Calculated properties

With DSH, we obtain for Au substituting for Ta in β-TaNO in P21/c (1 in 8) a computed largest energy gap near the Fermi level of 1.856 eV and a computed energy of the lowest unoccupied state relative to the highest occupied state of 1.856 eV. Experimentally, undoped TaNO (P21/c) has a band gap of 2.5 eV.

With hybrid DFT (HSE06), we obtain for Mo substituting for V in VInF3 in Pm-3m (1 in 6) (remark: doubtful) a computed largest energy gap near the Fermi level of 2.197 eV, a total spin moment ms of the cell of 0.250 μB and a maximum local spin moment of 2.459 μB.

With DD-RSH-CAM, we obtain for a P substitutional on S (P_S) (3-fold site) in CoS2Cl2 in No. 12 (1/12 substitution) (remark: doubtful: the cells may be in different spin or electronic states, so their differences needn't come from the stated change) a computed largest energy gap near the Fermi level of 0.783 eV, a computed energy of the lowest unoccupied state relative to the highest occupied state of 0.769 eV and a maximum local spin moment of 0.578 μB.

With DFT-PBEsol, we obtain for a neutral O vacancy (next to 2 Pt and 1 Sn) in a sheet of SnPtO4 (36-atom cell) a computed largest energy gap near the Fermi level of 1.332 eV and a computed energy of the lowest unoccupied state relative to the highest occupied state of 1.332 eV.

With optB88-vdW, we obtain for dolomite-type SrMgC2O6 a computed largest energy gap near the Fermi level of 5.033 eV and a computed energy of the lowest unoccupied state relative to the highest occupied state of 5.033 eV.

With HSE06+D3, we obtain for HfSnPtS6 in P3m1 a computed largest energy gap near the Fermi level of 1.587 eV and a computed energy of the lowest unoccupied state relative to the highest occupied state of 1.587 eV.

With DD-PBE0, we obtain for IrGaS in No. 31 a computed largest energy gap near the Fermi level of 0.976 eV and a computed energy of the lowest unoccupied state relative to the highest occupied state of 0.976 eV.

Calculations on Se substituting for Cl (site 1 of 2) in CaHCl2 in P-1 (1 in 20) with ωB97X (remark: doubtful) yield a computed largest energy gap near the Fermi level of 6.916 eV.